DFT results

rev-vdW-DF2 run on the reaction Ru(C6H6)(chd)* → Ru(cyclo[CH2CHCHCHCHCH])(C6H6)* + H* on Ru(10-15), chd: 1,3-cyclohexadiene (remark: this method puts whole depositions too far uphill) finished: reaction energy (each species adsorbed separately) = -2.07 eV
rev-vdW-DF2//r2SCAN+rVV10 run on clean Mo(110) surface, reaction HfCl4 → HfCl3* + Cl* at a full inhibitor layer of ethanol (bound by EtOH → C2H5O* + ½ H2; 5.9 per nm²), 1.54 nm² cell (remark: not checked against measurements; includes a rearrangement of the surface; the inhibitors move aside, over an unknown barrier) finished: reaction energy (from the separated reactants to the adsorbed products) = -1.17 eV